{"compound": "a-HfO₂-coated a-InGa₃Zn₂O₈", "system": "Hf atom (bonded to 8 O at 1.99 to 2.40 Å; 3.2 Å from the defect's centre; 2.9 Å into the amorphous HfO2 from the interface) at an O vacancy with added N (charge +4; spin moment 1 μB; 0.3 Å into the amorphous HfO2 from the interface) in a stack", "method": "r2SCAN ΔSCF on HSE06 geometries", "remark": "atoms' shifts narrowly missed their lab check; one small model of the interface; the mean of any spin-split line; includes a wider rearrangement of the stack; atoms move off their sites; the frozen core made Hf's shifts 21% too large in test molecules", "Hf 4f binding energy shift with respect to the same atom without the defect [eV]": 0.33}
{"compound": "monoclinic HfO2", "space_group": "P21/c", "system": "La on Hf's site next to interstitial H, charge -2, atom: Hf with 7 O at 1.98 to 2.33 Å and 1 H at 2.10 Å, 2.1 Å from the defect", "method": "PBEsol ΔSCF on r2SCAN geometries", "remark": "such values missed their lab check, which had only other elements; the frozen core may make Hf's shifts 10 to 20% too large", "change in hafnium 4f binding energy from its perfect-crystal value [eV]": -0.67}